Computed values

r2SCAN predicts that Sr2Mg17 [P63/mmc] has a width of the photon-energy range with hyperbolic dispersion of 0.00 eV and an average imaginary part of the interband relative permittivity (800–2500 nm) of 52. r2SCAN predicts that La2Pd2GeBi [P-6m2] has a width of the photon-energy range with hyperbolic dispersion of 0.00 eV and an average imaginary part of the interband relative permittivity (800–2500 nm) of 24. r2SCAN+rVV10 gives La₆As₂SeS₃ [C2/m] a width of the photon-energy range with hyperbolic dispersion of 0.00 eV and an average imaginary part of the interband relative permittivity (800–2500 nm) of 3.7. r2SCAN predicts that Ni₆GaB₂ [Immm] has a width of the photon-energy range with hyperbolic dispersion of 0.00 eV and an average imaginary part of the interband relative permittivity (800–2500 nm) of 53. r2SCAN gives CaAcRhZn [Amm2] a width of the photon-energy range with hyperbolic dispersion of 0.00 eV and an average imaginary part of the interband relative permittivity (800–2500 nm) of 37. r2SCAN predicts that Sc₄ZrCo [P4/mmm] has a width of the photon-energy range with hyperbolic dispersion of 0.00 eV and an average imaginary part of the interband relative permittivity (800–2500 nm) of 35. r2SCAN gives CaYSi₃ [Cmcm] a width of the photon-energy range with hyperbolic dispersion of 0.00 eV and an average imaginary part of the interband relative permittivity (800–2500 nm) of 35. r2SCAN predicts that Mg₃Rh₂ZnIn₃ [P6̄2m] has a width of the photon-energy range with hyperbolic dispersion of 0.00 eV and an average imaginary part of the interband relative permittivity (800–2500 nm) of 48. r2SCAN predicts that La₂MgPt₃Zn₄ [P4̄m2] has a width of the photon-energy range with hyperbolic dispersion of 0.00 eV and an average imaginary part of the interband relative permittivity (800–2500 nm) of 44. r2SCAN predicts that In3Sn [Immm] has a width of the photon-energy range with hyperbolic dispersion of 0.00 eV and an average imaginary part of the interband relative permittivity (800–2500 nm) of 72. r2SCAN predicts that Y₃Zr₃Rh₉Si₂ [P6̄2m] has a width of the photon-energy range with hyperbolic dispersion of 0.00 eV and an average imaginary part of the interband relative permittivity (800–2500 nm) of 36. r2SCAN gives BaAu₂Zn [Pnma] a width of the photon-energy range with hyperbolic dispersion of 0.00 eV and an average imaginary part of the interband relative permittivity (800–2500 nm) of 31. r2SCAN gives AgGa₂Al₂ [R3̄m] a width of the photon-energy range with hyperbolic dispersion of 0.00 eV and an average imaginary part of the interband relative permittivity (800–2500 nm) of 102. r2SCAN gives La2Ir3PdSn4 [P-4m2] a width of the photon-energy range with hyperbolic dispersion of 0.00 eV and an average imaginary part of the interband relative permittivity (800–2500 nm) of 38. r2SCAN predicts that Sc11Pt4Al9 [Cmmm] has a width of the photon-energy range with hyperbolic dispersion of 0.00 eV and an average imaginary part of the interband relative permittivity (800–2500 nm) of 33. r2SCAN predicts that Y₄Pt₃Zn [Pmm2] has a width of the photon-energy range with hyperbolic dispersion of 0.00 eV and an average imaginary part of the interband relative permittivity (800–2500 nm) of 42. r2SCAN gives Sr₂AgGa [P2₁/m] a width of the photon-energy range with hyperbolic dispersion of 0.00 eV and an average imaginary part of the interband relative permittivity (800–2500 nm) of 33. r2SCAN predicts that LaMgPtAl [Amm2] has a width of the photon-energy range with hyperbolic dispersion of 0.00 eV and an average imaginary part of the interband relative permittivity (800–2500 nm) of 32. r2SCAN gives CaAgZn₂Al₂ [P3̄m1] a width of the photon-energy range with hyperbolic dispersion of 0.00 eV and an average imaginary part of the interband relative permittivity (800–2500 nm) of 25. r2SCAN+U gives BiCr₂GeO₈ [Cmmm] a width of the photon-energy range with hyperbolic dispersion of 0.00 eV and an average imaginary part of the interband relative permittivity (800–2500 nm) of 2.2. r2SCAN gives Mg₃PtAg [Cmcm] a width of the photon-energy range with hyperbolic dispersion of 0.00 eV and an average imaginary part of the interband relative permittivity (800–2500 nm) of 36. r2SCAN predicts that Pd₃AgGa₂ [P4/mmm] has a width of the photon-energy range with hyperbolic dispersion of 0.00 eV and an average imaginary part of the interband relative permittivity (800–2500 nm) of 21. r2SCAN gives Sr2Ni4Ga3Ge [P-4m2] a width of the photon-energy range with hyperbolic dispersion of 0.00 eV and an average imaginary part of the interband relative permittivity (800–2500 nm) of 39. r2SCAN predicts that Sc₅HfAu₆ [Immm] has a width of the photon-energy range with hyperbolic dispersion of 0.00 eV and an average imaginary part of the interband relative permittivity (800–2500 nm) of 24.